Computed values

[MACE-MPA-0 (machine-learned potential)] CCo2Zn (#225): elastic constant C11 = 199.6 GPa, elastic constant C12 = 124.1 GPa, elastic constant C44 = -214.0 GPa
[PET-OMat-S (machine-learned potential)] bcc Bi: elastic constant C11 = 29.42 GPa, elastic constant C12 = 51.63 GPa, elastic constant C44 = 15.74 GPa
[SevenNet-0 (machine-learned potential)] PdPtSe2 (#164): elastic constant C11 = 126.8 GPa, elastic constant C12 = 133.2 GPa, elastic constant C13 = 101.4 GPa, elastic constant C33 = 171.8 GPa, elastic constant C44 = -0.62 GPa
[LDA] Ni (#229) (remark: doubtful: the cell is unstable against strain in DFT): elastic constant C11 = 196.3 GPa, elastic constant C12 = 246.8 GPa, elastic constant C44 = 172.9 GPa
[MACE-MPA-0 (machine-learned potential)] Ge5HfNi (#123): elastic constant C11 = 116.3 GPa, elastic constant C12 = 96.47 GPa, elastic constant C13 = 62.93 GPa, elastic constant C33 = 131.3 GPa, elastic constant C44 = -20.16 GPa
[MACE-MPA-0 (machine-learned potential)] O2Zr (#137): elastic constant C11 = 310.0 GPa, elastic constant C12 = 219.0 GPa, elastic constant C13 = 64.03 GPa, elastic constant C33 = 276.1 GPa, elastic constant C44 = -3.73 GPa
[MACE-MPA-0 (machine-learned potential)] Cs2Mn3N2Se (#191) (remark: not the ground state): elastic constant C11 = 58.17 GPa, elastic constant C12 = 55.50 GPa, elastic constant C13 = 5.60 GPa, elastic constant C33 = 20.43 GPa, elastic constant C44 = -4.00 GPa
[MACE-MPA-0 (machine-learned potential)] spinel MgNi2O4: elastic constant C11 = 151.0 GPa, elastic constant C12 = 162.7 GPa, elastic constant C44 = 89.19 GPa
[rigid-ion Morse (force field)] CaO6Zn5 (#115): elastic constant C11 = 196.1 GPa, elastic constant C12 = 79.24 GPa, elastic constant C13 = 127.9 GPa, elastic constant C33 = 152.7 GPa, elastic constant C44 = -40.11 GPa
[MACE-MPA-0 (machine-learned potential)] ZrNbF6 (I4/mmm), on the lattice of ZrVF6: elastic constant C11 = 263.6 GPa, elastic constant C12 = 32.57 GPa, elastic constant C44 = -17.23 GPa
[CHGNet 0.3.0 (machine-learned potential)] Mn (#229): elastic constant C11 = 141.0 GPa, elastic constant C12 = 151.4 GPa, elastic constant C44 = 49.86 GPa
[revPBE] PbS2Zn (#156) (remark: doubtful: the cell is unstable against strain in DFT): elastic constant C11 = 60.35 GPa, elastic constant C12 = 24.39 GPa, elastic constant C13 = 20.87 GPa, elastic constant C33 = 42.39 GPa, elastic constant C44 = -10.01 GPa
[PET-MAD-S 1.6 (machine-learned potential)] Sn7Zn5 (#107): elastic constant C11 = 54.43 GPa, elastic constant C12 = 61.53 GPa, elastic constant C13 = 42.53 GPa, elastic constant C33 = 70.49 GPa, elastic constant C44 = -4.34 GPa
[PBEsol] As2GaSb (#160) (remark: doubtful: the cell is unstable against strain in DFT): elastic constant C11 = 77.40 GPa, elastic constant C12 = 29.76 GPa, elastic constant C13 = 12.77 GPa, elastic constant C33 = 47.26 GPa, elastic constant C44 = -23.01 GPa
[LDA] O2SnZn (#99) (remark: doubtful: the cell is unstable against strain in DFT): elastic constant C11 = 104.0 GPa, elastic constant C12 = 95.22 GPa, elastic constant C13 = 9.29 GPa, elastic constant C33 = 20.39 GPa, elastic constant C44 = -7.71 GPa
[MACE-MPA-0 (machine-learned potential)] Ni3Cu3Sn2 (R-3m): elastic constant C11 = 221.1 GPa, elastic constant C12 = 109.1 GPa, elastic constant C13 = 80.32 GPa, elastic constant C33 = 230.3 GPa, elastic constant C44 = 23.46 GPa